Compound	Space group	Case	Method	Remark	Result
sapphire (Al$_{2}$O$_{3}$)	-	rhodium in an interstitial position, M$_{tot}$ = 1 μ_B at q = 0, M$_{tot}$ = 0 μ_B at q = -1	r2SCAN meta-GGA	such energies were too low in their lab check	vertical emission energy for recombination of a conduction band electron with the defect in charge state 0 0.32 eV; vertical excitation energy from the defect level to the CBM, initial charge state -1 4.12 eV; vertical optical emission energy, defect to valence band, charge -1 before capture 3.03 eV; vertical photoionisation energy for hole release from charge state 0 6.83 eV
monoclinic HfO$_{2}$	-	substitutional technetium on the hafnium site, M$_{tot}$ = 1 μ_B at q = -4, M$_{tot}$ = 0 μ_B at q = -5	HSE06 hybrid DFT	one charge is never the lowest (negative U); the host also self-traps holes; such energies were too low in their lab check	vertical optical emission energy, defect to valence band, charge -5 before capture 4.24 eV
β-Si3N4	P63/m	Ge on N's site, on the N site with 3 Si neighbours at a mean 1.73 Å, net spin 0 μB at charge +3 and 1 μB at charge +2, in a metastable form at charge +3	DD-r2SCAN	a lower electronic state was found; one charge is never the lowest (negative U); such values missed their lab check	vertical emission energy for recombination of a conduction band electron with the defect in charge state +3 4.50 eV; vertical photoionisation energy for hole release from charge state +3 2.45 eV
diamond cubic Si	-	complex formed by hydrogen in an interstitial position and a substitutional antimony dopant, M$_{tot}$ = 0 μ_B at q = +2, M$_{tot}$ = 1 μ_B at q = +1	HISS	one charge is never the lowest (negative U); the pair isn't bound at some charges; such values missed their lab check	vertical emission energy for recombination of a conduction band electron with the defect in charge state +2 0.46 eV; vertical excitation energy from the defect level to the CBM, initial charge state +1 0.62 eV; vertical optical emission energy, defect to valence band, charge +1 before capture 0.81 eV; vertical photoionisation energy for hole release from charge state +2 0.97 eV